Calculated properties

According to r²SCAN+U, Ba3Fe2O6 (P21/c) has a bulk elastic modulus of 57 GPa.

According to r2SCAN meta-GGA, Ti3Nb2Mo (P21/m) has a bulk elastic modulus of 152 GPa.

At the r2SCAN meta-GGA level, Ti6SiC4 (Cmcm) shows a bulk elastic modulus of 205 GPa.

At the r2SCAN meta-GGA level, CaY2Se4 (P2/m) shows a bulk elastic modulus of 45 GPa.

According to r2SCAN meta-GGA, Ti2CdC (P63/mmc) has a bulk elastic modulus of 124 GPa.

According to r2SCAN meta-GGA, Ca2ScNbO6 (P21/c) has a bulk elastic modulus of 166 GPa.

According to r²SCAN+U, KMnPO4 (P-1) has a bulk elastic modulus of 33 GPa.

According to r2SCAN meta-GGA, RhB (P63/mmc) has a bulk elastic modulus of 295 GPa.

According to r2SCAN meta-GGA, Ti2ZnAl (P4/mmm) has a bulk elastic modulus of 116 GPa.

According to r²SCAN+U+rVV10, Rb6Li2MnW6O24·12H2O (R-3m) has a bulk elastic modulus of 41 GPa.

According to r2SCAN meta-GGA, Fe2Ni3 (C2/m) has a bulk elastic modulus of 200 GPa.

According to r2SCAN meta-GGA, MnCo4Ga5 (P4/mmm) has a bulk elastic modulus of 153 GPa.

At the r2SCAN meta-GGA level, CsCuO2 (Cmcm) shows a bulk elastic modulus of 35 GPa.

At the r2SCAN meta-GGA level, Na2MoO4 (Fd-3m) shows a bulk elastic modulus of 60 GPa.

According to r2SCAN meta-GGA, Ca3Al2O6 (C2/m) has a bulk elastic modulus of 50 GPa.

According to r2SCAN meta-GGA, Y4Ni2Zn3 (P2/m) has a bulk elastic modulus of 67 GPa.

According to r2SCAN meta-GGA, TiSn2O6 (Pbcn) (spin-paired calculation) has a bulk elastic modulus of 210 GPa.

According to r²SCAN+rVV10, Y2PdSn (P21/m) has a bulk elastic modulus of 79 GPa.

At the r2SCAN meta-GGA level, MnFe3Co4 (Im-3m) shows a bulk elastic modulus of 203 GPa.

At the r2SCAN meta-GGA level, MnCoB3 (Cmcm) shows a bulk elastic modulus of 253 GPa.

At the r2SCAN meta-GGA level, TiCuSn (P63mc) shows a bulk elastic modulus of 102 GPa.

At the r2SCAN meta-GGA level, HfVSi (P4/nmm) shows a bulk elastic modulus of 172 GPa.

At the r2SCAN meta-GGA level, BaAl2H8 (R-3m) shows a bulk elastic modulus of 21 GPa.

At the r2SCAN meta-GGA level, La3FeInS7 (P63) shows a bulk elastic modulus of 55 GPa.

According to r2SCAN meta-GGA, ZrFe6Ge6 (P6/mmm) has a bulk elastic modulus of 144 GPa.

At the r2SCAN meta-GGA level, NaP4N7 (C2/c) shows a bulk elastic modulus of 116 GPa.

At the r²SCAN+rVV10 level, Th2OsSn (P21/m) shows a bulk elastic modulus of 87 GPa.

According to r2SCAN meta-GGA, Li2Al2SiO6 (C222) has a bulk elastic modulus of 121 GPa.

At the DFT (PBEsol) level, Hf5CuSn3 (P63/mcm) shows a bulk elastic modulus of 129 GPa.

According to r²SCAN+rVV10, KSbO3 (R-3) has a bulk elastic modulus of 82 GPa.

At the r2SCAN meta-GGA level, Sc3Ni2Ir (P-3m1) shows a bulk elastic modulus of 133 GPa.

According to r2SCAN meta-GGA, Sm2RhGe2 (C2/m) has a bulk elastic modulus of 95 GPa.